DFT results

Rb$_{2}$CuAgZn$_{2}$Se$_{4}$ (space group C2/m), -1.6% uniaxial strain along [100]
functional: r2SCAN
lattice parameter a: 13.73 Å
b lattice parameter: 6.077 Å
c lattice constant: 6.406 Å
density: 4.903 g/cm3
mean distance to the closest neighbouring atom: 2.630 Å
shortest Rb–X distance (X in the first shell): 3.537 Å